Crystal; Symmetry; System; Functional; Electronic DOS in a window of about ±0.2 eV centered on the Fermi energy [states/eV per atom]
ordered AlAs0.25Sb0.75; Cmmm; at a pressure of 6 GPa; LAK; 0.405